{"compound": "wurtzite InN", "system": "(0001) plane strained biaxially by +1.5%", "method": "DFT-PBE", "remark": "doubtful: the gap is so narrow that the bands may be crossed or inverted", "calculated band-gap energy [eV]": 0.02, "experiment": "unstrained InN (P63mc): band gap = 0.7 eV (approximate)"}
{"compound": "wurtzite AlN", "space_group": "P6_3mc", "system": "(0001) plane strained biaxially by -2%", "method": "GLLB-SC", "calculated band-gap energy [eV]": 6.93, "experiment": "unstrained AlN (2H, P63mc): band gap = 6.2 eV (direct)"}